Simulation summary

Formula	Symmetry	Case	Method	IP [eV]
SrThCl6	R-3	(10-10) surface, 7.8 Å slab	hybrid DFT (HSE06)	8.8
Cd2ZnSe3	-	thin film exposing the (110) face, thickness ≈ 8 Å, indexed as {21-30} in the underlying hexagonal cell	hybrid DFT (HSE06)	6.4
Cs2SrSn2S4	C2/m	(110) surface, 7.9 Å slab	HLE16	4.8
Cu2HfS3	P21/m	(010) surface, 7.3 Å film	HISS	6.2